First-principles data

1. TmOI(001) [P4/nmm] with a LuS(100) [Fm-3m] overlayer: r2SCAN+rVV10 shortest interatomic distance across the interface 3.22 angstrom, interface dipole -0.20 eV
2. HfO2(001) [P42/nmc] with a HfN(100) [Fm-3m] overlayer: r2SCAN+rVV10 (remark: this method failed a lab check: work of separation) W_sep 1.92 J m-2
3. InP channel with an a-Ca0.7Si0.3O1.11N0.12 dielectric: dielectric-dependent PBE0 (remark: a learned potential made the glass; this method failed its lab check) calculated gate dielectric bandgap 5.058 eV
4. KNdTe2(10-14) [R-3m] contacted by CaTi2O4(001) [Cmcm]: r2SCAN+rVV10 with HSE06 band edges (remark: this method failed a lab check: a barrier's change between two metals on one substrate; 4f levels left out) n-type SBH 0.21 eV, p-type SBH 1.38 eV
5. GaN(10-10) [P63mc] with a Mo2C(010) [Pbcn] overlayer: r2SCAN+rVV10 (remark: this method failed a lab check: work of separation) W_sep 3.08 J m-2
6. 1L-MoS2 channel with an a-Ta0.7Ti0.3O2.35 dielectric: dielectric-dependent PBE0 (remark: a learned potential made the glass; this method failed its lab check) calculated gate dielectric bandgap 5.198 eV
7. NiGa/InAlP2(110): r²SCAN interface energy E_int 0.92 J m-2
8. SrTiO3(110) [Pm-3m] contacted by Pd5B2(100) [C2/c]: r2SCAN+rVV10 with HSE06 band edges (remark: this method failed a lab check: a barrier's change between two metals on one substrate) n-type SBH 0.15 eV, p-type SBH 3.19 eV